Simulation summary

InGaZnO4 quenched into the amorphous state at 270 K ps⁻¹, Ga atom (neighbours O at 1.92, 1.93, 2.01, 2.15 and 2.33 Å; H at 1.67 Å; nearest metal Ga at 2.83 Å; 1.67 Å from the defect) at an O vacancy holding one H (charge +1; as H on metal; the missing O was bonded to 1 In, 1 Ga and 2 Zn; nearest metals Ga at 1.9 Å, In at 2.2 Å, Zn at 2.3 Å, Zn at 2.5 Å and Zn at 3.6 Å) by r2SCAN meta-GGA (remark: such values missed their lab check; a learned potential made the glass; includes a lasting rearrangement of the glass) => quadrupole coupling C_Q of ⁷¹Ga -18.1 MHz, field-gradient asymmetry η 0.34